Calculated properties

* Ti2CrIr2NiIn2 (P-4m2, tetragonal): BEEF-vdW average volume per atom 16 A^3/atom
* TaAgGa2 (P4/mmm, tetragonal): DFT-PBEsol lowest optical phonon frequency at Γ (imaginary shown as negative) 96.38 1/cm
* Li7BiO6 (R3, rhombohedral): DFT-PBEsol average volume per atom 10 A^3/atom
* PbFe2Cl6 (P-31m, trigonal), at the lattice parameters of PbMn2Cl6: revTPSS electronic DOS in a window of about ±0.2 eV centered on the Fermi energy 1.081 states/eV per atom, DOS spin polarization near EF -100 %, largest single-site spin moment (m_max) 3.540 Bohr magnetons
* Li2BaCd2Ge2 (R-3m, rhombohedral), +2% strain along the [1-100] axis, no transverse cell relaxation: DFT-PBEsol mean nearest-neighbour distance 2.815 Å, minimum first-shell distance around Cd 2.704 Å, d_max from Cd to its first coordination shell 2.841 Å
* La4MoSbSe2 (P2/m, monoclinic): DFT-PBEsol (remark: without LO-TO splitting) highest optical phonon frequency at Γ 161 1/cm
* Fe3Co5 (Pmm2), on the lattice of Ir3Co5: DFT-PBEsol (remark: doubtful: a control may not isolate what it is meant to, or may not be quite as described) electronic DOS in a window of about ±0.2 eV centered on the Fermi energy 0.908 states/eV per atom, DOS spin polarization near EF -62.88 %, largest single-site spin moment (m_max) 2.713 Bohr magnetons
* Pb2CdSnTe4 (Cccm, orthorhombic): BEEF-vdW (remark: doubtful: it includes the strain energy of another functional's geometry) energy per atom referenced to the I4/mmm atomic arrangement -8.813 meV atom⁻¹
* Ta3Co4Al (P4/mmm, tetragonal): PBEsol+DMFT largest persistent d-electron local moment in the paramagnet 0.184 Bohr magnetons, largest instantaneous d-shell magnetic moment 1.432 Bohr magnetons, QP mass enhancement 1.347
* Na2TlPO4 (I-42m, tetragonal): hybrid DFT (HSE06) electron effective mass 0.66 mₑ
* Co3PdTe8 (C2/m, monoclinic): DFT (r2SCAN) (remark: doubtful: it includes the strain energy of another functional's geometry) enthalpy of formation -0.2 eV atom⁻¹
* Hf4ZrS10 (C2/m), +4.5% shear strain between [010] and [001]: r2SCAN+D3(BJ) harmonic mean of the directional hole effective masses 0.790 mₑ, energy difference ΔE with respect to the unstrained lattice 7.755 meV atom⁻¹, tangential stress 2.472 GPa
* Sr2Mo3O8 (C2/m, monoclinic): DFT (r2SCAN) average volume per atom 13 A^3/atom
* SnSc6Te10 (R-3m, rhombohedral), +3% (0001) biaxial strain: r2SCAN+D3(BJ) average volume per atom 31 A^3/atom
* MoSi4C5 (R3m), +1% biaxial strain in the (0001) plane: DFT (r2SCAN) average volume per atom 11 A^3/atom
* Sc5RhNi4 (P4/mmm): SevenNet-l3i5 (machine-learned potential) enthalpy of formation -0.6 eV atom⁻¹
* CaLaIrZn (Amm2): DFT-PBEsol S-wave velocity of the polycrystalline material 1.863 km s⁻¹, Debye temperature from elastic wave velocities 216.2 K
* Fe5B2Ga (I4/mcm, tetragonal), at the lattice parameters of Fe5B2Si: DFT (r2SCAN) magnetic moment 1.4 μ_B/atom
* HfVPt2S8 (P2/m, monoclinic): r2SCAN+D3(BJ) magnetic moment 0.1 μ_B/atom
* HfCoSi (Pnma), +2.4% biaxial strain in the (001) plane, other dimensions held: PET-OMat-S (machine-learned potential) energy difference ΔE with respect to the unstrained lattice 19.55 meV atom⁻¹, mean biaxial stress (tension positive) 8.447 GPa
* TaCu (R-3m): ADP (force field) (remark: doubtful: it relaxed to a cell whose proportions differ from the given one's by over 8%) average volume per atom 16 A^3/atom
* Ru6Al5Si (Cmmm, orthorhombic): DFT-PBEsol (remark: without LO-TO splitting) highest optical phonon frequency at Γ 362 1/cm
* Ti2NbPt (Ama2, orthorhombic): DFT-PBEsol enthalpy of formation -0.6 eV atom⁻¹
* layered lithium chromium oxide: DFT-PBEsol (remark: not the ground state) calculated band-gap energy 0.9 eV